First-principles data

We ran ωB97X-D3(BJ) on gaseous GeHMe2Cl (name: chlorodimethylgermane) and found that its C-Ge-H bond angle is 112 ° and its Cl-Ge-H bond angle is 106 °.